| compound | space group | theory | result |
|---|---|---|---|
| Cs2Au2Br5F | #42 | PBE+D3 | average electron effective mass 0.27 m₀ |
| Ga4PAs2Sb | #121 | PBEsol | m_h* (harmonic average over directions) 0.081 m₀; Hill-averaged shear modulus G_H 41.81 GPa; VRH Young's modulus 104.0 GPa; elastic tensor component C11 107.1 GPa; elastic tensor component C12 47.64 GPa |